Relaxed structures from a DFT study of Si (P63/mmc); hexagonal-diamond structure, in tension along [2-1-10]

They can include metastable forms, forms that only their symmetry keeps from distorting, and reference structures, such as a clean host or a free molecule. Many lattices were held, and may come from another functional.

The crystal (Si), relaxed in r2SCAN with its tensile strain held at 1% and its other strains free:
{"group": "Cmcm", "cell": {"a": 3.867, "b": 6.616, "c": 6.329}, "sites": [["Si", "8f", 0, 0.3327, 0.5628]]}

The crystal (Si), relaxed in r2SCAN with its tensile strain held at 2.5% and its other strains free:
{"group": "Cmcm", "cell": {"a": 3.925, "b": 6.592, "c": 6.319}, "sites": [["Si", "8f", 0, 0.3319, 0.0623]]}

The crystal (Si), relaxed in r2SCAN with its tensile strain held at 5% and its other strains free:
{"group": "Cmcm", "cell": {"a": 4.021, "b": 6.551, "c": 6.3}, "sites": [["Si", "8f", 0, 0.1695, 0.5616]]}

The crystal (Si), relaxed in r2SCAN with its tensile strain held at 7.5% and its other strains free:
{"group": "Cmcm", "cell": {"a": 4.116, "b": 6.505, "c": 6.284}, "sites": [["Si", "8f", 0, 0.171, 0.561]]}

The crystal (Si), relaxed in r2SCAN with its tensile strain held at 10% and its other strains free:
{"group": "Cmcm", "cell": {"a": 4.212, "b": 6.454, "c": 6.263}, "sites": [["Si", "8f", 0, 0.3274, 0.5605]]}

The crystal (Si), relaxed in r2SCAN with its tensile strain held at 12.5% and its other strains free:
{"group": "Cmcm", "cell": {"a": 4.308, "b": 6.39, "c": 6.238}, "sites": [["Si", "8f", 0, 0.3253, 0.0599]]}

The crystal (Si), relaxed in r2SCAN with its tensile strain held at 15% and its other strains free:
{"group": "Cmcm", "cell": {"a": 4.404, "b": 6.336, "c": 6.216}, "sites": [["Si", "8f", 0, 0.3234, 0.0591]]}

The crystal (Si), relaxed in r2SCAN with its tensile strain held at 17.5% and its other strains free:
{"group": "Cmcm", "cell": {"a": 4.499, "b": 6.283, "c": 6.19}, "sites": [["Si", "8f", 0, 0.3216, 0.0584]]}

The crystal (Si), relaxed in r2SCAN with its tensile strain held at 20% and its other strains free:
{"group": "Cmcm", "cell": {"a": 4.595, "b": 6.223, "c": 6.164}, "sites": [["Si", "8f", 0, 0.1804, 0.5578]]}

The crystal (Si), relaxed in r2SCAN with its tensile strain held at 25% and its other strains free:
{"group": "Cmcm", "cell": {"a": 4.786, "b": 6.043, "c": 6.098}, "sites": [["Si", "8f", 0, 0.3134, 0.5564]]}

The crystal (Si), relaxed in r2SCAN with its tensile strain held at 26.25% and its other strains free:
{"group": "Cmcm", "cell": {"a": 4.834, "b": 5.869, "c": 6.069}, "sites": [["Si", "8f", 0, 0.3073, 0.5558]]}

The crystal (Si), relaxed in r2SCAN with its tensile strain held at 25.62% and its other strains free:
{"group": "Cmcm", "cell": {"a": 4.81, "b": 6.002, "c": 6.092}, "sites": [["Si", "8f", 0, 0.3122, 0.0562]]}

The crystal (Si), relaxed in r2SCAN with its tensile strain held at 25% and its other strains free:
{"group": "Cmcm", "cell": {"a": 4.786, "b": 6.001, "c": 6.089}, "sites": [["Si", "8f", 0, 0.3119, 0.5561]]}

The crystal (Si), relaxed in r2SCAN with its tensile strain held at 25.62% and its other strains free:
{"group": "Cmcm", "cell": {"a": 4.81, "b": 5.96, "c": 6.084}, "sites": [["Si", "8f", 0, 0.3106, 0.0561]]}

The crystal (Si), relaxed in r2SCAN with its tensile strain held at 22.5% and its other strains free:
{"group": "Cmcm", "cell": {"a": 4.691, "b": 6.124, "c": 6.128}, "sites": [["Si", "8f", 0, 0.3162, 0.057]]}

The crystal (Si), relaxed in PBEsol with its tensile strain held at 1% and its other strains free:
{"group": "Cmcm", "cell": {"a": 3.865, "b": 6.61, "c": 6.319}, "sites": [["Si", "8f", 0, 0.3327, 0.0627]]}

The crystal (Si), relaxed in PBEsol with its tensile strain held at 2.5% and its other strains free:
{"group": "Cmcm", "cell": {"a": 3.922, "b": 6.583, "c": 6.306}, "sites": [["Si", "8f", 0, 0.1683, 0.5622]]}

The crystal (Si), relaxed in PBEsol with its tensile strain held at 5% and its other strains free:
{"group": "Cmcm", "cell": {"a": 4.018, "b": 6.532, "c": 6.284}, "sites": [["Si", "8f", 0, 0.33, 0.5614]]}

The crystal (Si), relaxed in PBEsol with its tensile strain held at 7.5% and its other strains free:
{"group": "Cmcm", "cell": {"a": 4.113, "b": 6.469, "c": 6.258}, "sites": [["Si", "8f", 0, 0.3279, 0.0607]]}

The crystal (Si), relaxed in PBEsol with its tensile strain held at 10% and its other strains free:
{"group": "Cmcm", "cell": {"a": 4.209, "b": 6.405, "c": 6.231}, "sites": [["Si", "8f", 0, 0.3258, 0.0599]]}

The crystal (Si), relaxed in PBEsol with its tensile strain held at 12.5% and its other strains free:
{"group": "Cmcm", "cell": {"a": 4.305, "b": 6.346, "c": 6.205}, "sites": [["Si", "8f", 0, 0.1762, 0.559]]}

The crystal (Si), relaxed in PBEsol with its tensile strain held at 15% and its other strains free:
{"group": "Cmcm", "cell": {"a": 4.4, "b": 6.267, "c": 6.169}, "sites": [["Si", "8f", 0, 0.321, 0.5581]]}

The crystal (Si), relaxed in PBEsol with its tensile strain held at 17.5% and its other strains free:
{"group": "Cmcm", "cell": {"a": 4.496, "b": 6.168, "c": 6.122}, "sites": [["Si", "8f", 0, 0.3174, 0.0571]]}

The crystal (Si), relaxed in PBEsol with its tensile strain held at 21.25% and its other strains free:
{"group": "Cmcm", "cell": {"a": 4.64, "b": 5.889, "c": 6.041}, "sites": [["Si", "8f", 0, 0.3076, 0.0552]]}

The crystal (Si), relaxed in PBEsol with its tensile strain held at 20% and its other strains free:
{"group": "Cmcm", "cell": {"a": 4.592, "b": 6.035, "c": 6.074}, "sites": [["Si", "8f", 0, 0.3129, 0.0558]]}

The crystal (Si), relaxed in PBEsol with its tensile strain held at 20.93% and its other strains free:
{"group": "Cmcm", "cell": {"a": 4.627, "b": 5.993, "c": 6.061}, "sites": [["Si", "8f", 0, 0.3114, 0.0555]]}

The crystal (Si), relaxed in PBEsol with its tensile strain held at 20.62% and its other strains free:
{"group": "Cmcm", "cell": {"a": 4.615, "b": 5.976, "c": 6.061}, "sites": [["Si", "8f", 0, 0.3107, 0.0556]]}

The crystal (Si), relaxed in PBEsol with its tensile strain held at 20.93% and its other strains free:
{"group": "Cmcm", "cell": {"a": 4.627, "b": 5.939, "c": 6.051}, "sites": [["Si", "8f", 0, 0.3094, 0.0554]]}

The crystal (Si), relaxed in PBEsol with its tensile strain held at 19.09% and its other strains free:
{"group": "Cmcm", "cell": {"a": 4.557, "b": 6.094, "c": 6.096}, "sites": [["Si", "8f", 0, 0.3149, 0.0563]]}

The crystal (Si), relaxed in RPBE with its tensile strain held at 1% and its other strains free:
{"group": "Cmcm", "cell": {"a": 3.91, "b": 6.69, "c": 6.389}, "sites": [["Si", "8f", 0, 0.1672, 0.5626]]}

The crystal (Si), relaxed in RPBE with its tensile strain held at 2.5% and its other strains free:
{"group": "Cmcm", "cell": {"a": 3.968, "b": 6.666, "c": 6.376}, "sites": [["Si", "8f", 0, 0.1681, 0.0621]]}

The crystal (Si), relaxed in RPBE with its tensile strain held at 5% and its other strains free:
{"group": "Cmcm", "cell": {"a": 4.065, "b": 6.628, "c": 6.36}, "sites": [["Si", "8f", 0, 0.1694, 0.5615]]}

The crystal (Si), relaxed in RPBE with its tensile strain held at 7.5% and its other strains free:
{"group": "Cmcm", "cell": {"a": 4.162, "b": 6.581, "c": 6.342}, "sites": [["Si", "8f", 0, 0.1709, 0.5608]]}

The crystal (Si), relaxed in RPBE with its tensile strain held at 10% and its other strains free:
{"group": "Cmcm", "cell": {"a": 4.259, "b": 6.533, "c": 6.322}, "sites": [["Si", "8f", 0, 0.1725, 0.5603]]}

The crystal (Si), relaxed in RPBE with its tensile strain held at 12.5% and its other strains free:
{"group": "Cmcm", "cell": {"a": 4.356, "b": 6.471, "c": 6.296}, "sites": [["Si", "8f", 0, 0.1745, 0.0596]]}

The crystal (Si), relaxed in RPBE with its tensile strain held at 15% and its other strains free:
{"group": "Cmcm", "cell": {"a": 4.452, "b": 6.417, "c": 6.27}, "sites": [["Si", "8f", 0, 0.1764, 0.5588]]}

The crystal (Si), relaxed in RPBE with its tensile strain held at 17.5% and its other strains free:
{"group": "Cmcm", "cell": {"a": 4.549, "b": 6.361, "c": 6.246}, "sites": [["Si", "8f", 0, 0.1782, 0.5581]]}

The crystal (Si), relaxed in RPBE with its tensile strain held at 20% and its other strains free:
{"group": "Cmcm", "cell": {"a": 4.646, "b": 6.296, "c": 6.217}, "sites": [["Si", "8f", 0, 0.1804, 0.5574]]}

The crystal (Si), relaxed in RPBE with its tensile strain held at 25% and its other strains free:
{"group": "Cmcm", "cell": {"a": 4.84, "b": 5.983, "c": 6.126}, "sites": [["Si", "8f", 0, 0.1909, 0.5556]]}

The crystal (Si), relaxed in RPBE with its tensile strain held at 22.5% and its other strains free:
{"group": "Cmcm", "cell": {"a": 4.743, "b": 6.181, "c": 6.17}, "sites": [["Si", "8f", 0, 0.1843, 0.0564]]}
